Ba2Mg5Si3 (P4mm)
functional: PET-MAD-S 1.6 (machine-learned potential)
minimum optical phonon frequency ω_min at the Γ point (imaginary modes negative): 69.26 cm^-1

CdSnAs2 (Ama2)
functional: SevenNet-l3i5 (machine-learned potential)
energy relative to the I-42d ordering: 24.84 meV/atom

ScZn3AlO6 (R3m), at 4.5 GPa
functional: SCAN
harmonic average of the effective mass of holes over crystal directions: 1.189 mₑ

Ba1 Pd2 S4 (No. 11), -1.6% (001) biaxial strain
functional: PBE0-1/3
calculated minimum direct band gap: 3.097 eV